First-principles data

Formula, Space group, System, Functional, Remark, Result
Al3GaN3P, Pm, -, PBEsol, -, calculated electronic band gap 0.28 eV
Zr2N2O, I4/mmm, "neutral N vacancy, 25-atom cell", HSE06, -, calculated widest gap in the density of states around EF 1.482 eV; calculated energy gap between occupied and unoccupied states 0.000 eV
Fe₄Co₃Pd, I4₁/amd, -, PBEsol, without LO-TO splitting, highest Γ-point phonon frequency 291 cm^-1
Sc₆ZnAl₅, Cmmm, "neutral interstitial N (Nᵢ), 36-site supercell, all Δμ = 0 relative to the elemental phases", r2SCAN, -, defect formation energy -3.00 eV